Computed values

bare β-Si3N4(0001), surface N atom (bonded to 3 Si; 1.7 Å below the surface's top heavy atom; N-Si 1.70 to 1.75 Å; one of 9 alike)
functional: PBEsol ΔSCF on r2SCAN+rVV10 geometries
remark: its lab check passed, but had no case like this; the surface is metastable, as it has a lower form
N 1s core ionization energy (vacuum-level reference, calibrated using one measured peak): 403.13 eV

amorphous Al₂O₃ with a surface OH density of 7.2 nm⁻², N atom (bonded to 2 C and Si) of intact adsorbed SiH2(NMe2)2, coverage 0.90 per nm²
functional: HSE06 ΔSCF on r2SCAN+rVV10 geometries
remark: its lab check passed, but had no case like this; one small patch, and a learned potential made the glass; the surface is metastable, as it has a lower form
N 1s XPS peak position on a binding-energy scale zeroed at the adsorbate-free surface's vacuum level and calibrated with one measured line: 404.40 eV

clean monoclinic ZrO₂(1̄11) slab, N atom (in C3H10NSi; bonded to H and Si, and to 2 Zr of the surface) of reacted SiMe3(NHSiMe3) (split into C3H9Si (on O) and C3H10NSi (on Zr)), coverage 0.75 per nm²
functional: r2SCAN ΔSCF on r2SCAN+rVV10 geometries
remark: its lab check passed, but had no case like this; other products may be lower
N 1s XPS peak position on a binding-energy scale zeroed at the adsorbate-free surface's vacuum level and calibrated with one measured line: 401.88 eV

H/Si(100)-(2×1) (1 ML, one H per dimer atom), N atom (in C9H24HfN3; bonded to 2 C and Hf; one of 3 alike) of the adsorbed product of the step Si-H* + Hf(NEtMe)4 → Si-Hf(NEtMe)3* + HNEtMe, coverage 0.85 per nm²
functional: PBEsol ΔSCF on r2SCAN+rVV10 geometries
remark: its lab check passed, but had no case like this; the product may have lower forms
N 1s XPS peak position on a binding-energy scale zeroed at the adsorbate-free surface's vacuum level and calibrated with one measured line: 402.90 eV

bare Ir(111), N atom (bonded to N and O) of intact adsorbed N2O, coverage 0.98 per nm²
functional: PBEsol ΔSCF on r2SCAN+rVV10 geometries
remark: at best metastable, as a reacted form is lower
BE(N 1s) relative to the Fermi edge with single-line experimental calibration: 399.40 eV

amorphous HfO₂ with a surface OH density of 6.7 nm⁻², N atom (in C8H25N4Sn; bonded to 2 C and Sn, and to Hf of the surface) of reacted Sn(NMe2)4 (turned into C8H25N4Sn (with H from the slab, on Hf and O)), coverage 0.84 per nm²
functional: r2SCAN ΔSCF on r2SCAN+rVV10 geometries
remark: its lab check passed, but had no case like this; one small patch, and a learned potential made the glass; other products may be lower
N 1s XPS peak position on a binding-energy scale zeroed at the adsorbate-free surface's vacuum level and calibrated with one measured line: 402.69 eV

bare Ru(0001) slab, N atom (bonded to N, and to Ru of the surface) of intact adsorbed N2, coverage 0.99 per nm²
functional: r2SCAN ΔSCF on r2SCAN+rVV10 geometries
BE(N 1s) relative to the Fermi edge with single-line experimental calibration: 400.33 eV

bare TiN(100) surface, N atom (in C2H6N; bonded to 2 C, and to Ti of the surface) of the adsorbed product of the step SiMe3(NMe2) → SiMe3* + NMe2*, coverage 0.86 per nm²
functional: RPBE ΔSCF on r2SCAN+rVV10 geometries
remark: its lab check passed, but had no case like this; the product may have lower forms; the hole is probably overscreened in this small cell
BE(N 1s) relative to the Fermi edge with single-line experimental calibration: 397.94 eV
N 1s core-level shift with respect to the substrate line: 0.72 eV

TiN(001)–amorphous HfO₂–TiN(001) junction with O added at an areal density of 5.2 nm⁻², N atom (bonded to 1 N at 1.38 Å and 3 Ti at 2.10 to 2.25 Å; bonded to the added N; in the electrode's outer plane) at interstitial N (1.2 Å outside the electrode's outer plane) in a stack
functional: r2SCAN ΔSCF
remark: atoms' shifts narrowly missed their lab check; one small model of the interface; the stack has a lower, rebuilt form; includes a wider rearrangement of the stack
N 1s XPS peak position in binding energy (EF = 0, calibrated to one measured peak): 397.82 eV
N 1s CLS vs. the average BE in the defect-free electrode interior: 0.53 eV

hydroxylated hexagonal La₂O₃(0001) (10.0 OH/nm²), N atom (in C9H17N2Zr; bonded to 2 C and Zr; accepting an H bond from O; one of 2 alike) of the adsorbed product of the step O-H* + ZrCp(NMe2)3 → O-Zr(C5H5)(NMe2)2* + HNMe2, coverage 0.83 per nm²
functional: r2SCAN ΔSCF on r2SCAN+rVV10 geometries
remark: its lab check passed, but had no case like this; one of several forms of this termination; the surface is metastable, as it has a lower form; the product may have lower forms; a little less sure, as it converged slowly
N 1s XPS peak position on a binding-energy scale zeroed at the adsorbate-free surface's vacuum level and calibrated with one measured line: 401.08 eV

(101) face of alpha-cristobalite SiO₂ carrying 4.9 hydroxyls per square nanometre as single silanols, N atom (in C6H19HfN4; bonded to 2 H and N, and to Si of the surface) of the adsorbed product of the step O-Hf(NEtMe)3* + N2H4 → O-Hf(NEtMe)2(NHNH2)* + HNEtMe (earlier: Hf(NEtMe)4 binds at O-H and loses NEtMe as HNEtMe), coverage 0.61 per nm²
functional: PBEsol ΔSCF on r2SCAN+rVV10 geometries
remark: its lab check passed, but had no case like this; the product may have lower forms
N 1s XPS peak position on a binding-energy scale zeroed at the adsorbate-free surface's vacuum level and calibrated with one measured line: 406.55 eV

bare W(110) slab, N atom (in C6H18N3Ti; bonded to 2 C and Ti) of the adsorbed product of the step Ti(NMe2)4 → Ti(NMe2)3* + NMe2*, coverage 0.88 per nm²
functional: PBEsol ΔSCF on r2SCAN+rVV10 geometries
remark: its lab check passed, but had no case like this; the product may have lower forms
BE(N 1s) relative to the Fermi edge with single-line experimental calibration: 397.92 eV

SiO₂/Si(110) system with nitrogen incorporation, N atom (bonded to 1 H at 1.01 Å and 2 Si at 1.69 to 1.71 Å; 0.3 Å into the amorphous SiO2 from the interface) in a stack
functional: HSE06 ΔSCF
remark: atoms' shifts narrowly missed their lab check; one small model of the interface
N 1s binding energy relative to the Si valence band maximum, calibrated to one experimental peak: 396.83 eV

bare NiAl(110) surface, N atom (bonded to 2 H and C, and to Al of the surface) of intact adsorbed aniline, coverage 1.08 per nm²
functional: RPBE ΔSCF on r2SCAN+rVV10 geometries
remark: its lab check passed, but had no case like this
BE(N 1s) relative to the Fermi edge with single-line experimental calibration: 400.50 eV

Mo(110) surface with a 1/2 ML (2×1) oxygen overlayer in threefold sites, N atom (in C2H8NSi; bonded to 2 C and Si, and to Mo of the surface) of reacted SiH3(NMe2) (split into C2H8NSi (on Mo and O) and H (on Mo)), coverage 0.89 per nm²
functional: RPBE ΔSCF on r2SCAN+rVV10 geometries
remark: its lab check passed, but had no case like this; other products may be lower
BE(N 1s) relative to the Fermi edge with single-line experimental calibration: 399.28 eV

bare RuAl(110) surface, N atom (bonded to 2 C and Zr, and to Al of the surface) of intact adsorbed ZrCp(NMe2)3, coverage 1.00 per nm²
functional: r2SCAN ΔSCF on r2SCAN+rVV10 geometries
remark: its lab check passed, but had no case like this
BE(N 1s) relative to the Fermi edge with single-line experimental calibration: 398.42 eV

adsorbate-free wurtzite-type ZnO(101̄0), N atom (in C2H6N; bonded to 2 C, and to 2 Zn of the surface; one of 2 alike) of the adsorbed product of the step Hf(NMe2)3* → Hf(NMe2)2* + NMe2* (earlier: Hf(NMe2)4 dissociates at its bond to NMe2), coverage 0.75 per nm²
functional: r2SCAN ΔSCF on r2SCAN+rVV10 geometries
remark: its lab check passed, but had no case like this; the product may have lower forms
N 1s XPS peak position on a binding-energy scale zeroed at the adsorbate-free surface's vacuum level and calibrated with one measured line: 403.56 eV

gaseous ethylenediamine, N atom (bonded to 2 H and C; N-C 1.46 Å), isolated molecule
functional: HSE06 ΔSCF on r2SCAN+rVV10 geometries
N 1s core ionization energy (vacuum-level reference, calibrated using one measured peak): 404.53 eV
N 1s core-level shift with respect to N bound to 3 H atoms in gaseous NH₃: -0.99 eV

gaseous ethylmethylamine (HNEtMe), N atom (bonded to H and 2 C), isolated molecule
functional: PBEsol ΔSCF on r2SCAN+rVV10 geometries
N 1s core ionization energy (vacuum-level reference, calibrated using one measured peak): 404.74 eV
N 1s core-level shift with respect to N bound to 3 H atoms in gaseous NH₃: -0.78 eV

gaseous bis(1-dimethylamino-2-methyl-2-propoxo)germanium (Ge(dmamp)2), N atom (bonded to 3 C and Ge), isolated molecule
functional: HSE06 ΔSCF on r2SCAN+rVV10 geometries
N 1s core ionization energy (vacuum-level reference, calibrated using one measured peak): 405.03 eV
N 1s core-level shift with respect to N bound to 3 H atoms in gaseous NH₃: -0.49 eV

bare GaN(101̄0) surface, surface N atom (bonded to 3 Ga, and to Si of the adsorbate; 0.2 Å above the adsorbate-free surface's top heavy atom) beside reacted SiMe3(NMe2) (split into C4H12NSi (on Ga and N) and CH3 (on Ga)), coverage 1.01 per nm²
functional: PBEsol ΔSCF on r2SCAN+rVV10 geometries
remark: its lab check passed, but had no case like this; other products may be lower
N 1s XPS peak position on a binding-energy scale zeroed at the adsorbate-free surface's vacuum level and calibrated with one measured line: 402.59 eV
N 1s core-level shift with respect to the substrate line: 0.51 eV

bare, unpassivated NiSi(010) (space group No. 62, Pnma setting, b shortest), N atom (bonded to 2 N, and to Si of the surface) of intact adsorbed benzotriazole, coverage 0.89 per nm²
functional: RPBE ΔSCF on r2SCAN+rVV10 geometries
remark: its lab check passed, but had no case like this; the thin slab distorts; the surface is metastable, as it has a lower form
BE(N 1s) relative to the Fermi edge with single-line experimental calibration: 399.45 eV

TaN(001)–amorphous Al₂O₃–TaN(001) junction with O added at an areal density of 4.8 nm⁻², N atom (bonded to 5 Ta at 2.17 to 2.32 Å; in the electrode's outer plane) in a stack
functional: LAK ΔSCF on r2SCAN geometries
remark: atoms' shifts narrowly missed their lab check; one small model of the interface; the stack has a lower, rebuilt form
N 1s XPS peak position in binding energy (EF = 0, calibrated to one measured peak): 397.43 eV
N 1s BE shift vs. the electrode-interior average: -0.68 eV

AlN(101̄0) surface with every topmost Al capped by one NH₂ and every topmost N by one H, surface N atom (bonded to 3 Al, and to Al of the adsorbate; 1.7 Å below the adsorbate-free surface's top heavy atom) beside the adsorbed product of the step N-H* + AlEt3 → N-AlEt2* + C2H6, coverage 1.08 per nm²
functional: HSE06 ΔSCF on r2SCAN+rVV10 geometries
remark: its lab check passed, but had no case like this; the product may have lower forms
N 1s XPS peak position on a binding-energy scale zeroed at the adsorbate-free surface's vacuum level and calibrated with one measured line: 400.95 eV
N 1s core-level shift with respect to the substrate line: 0.01 eV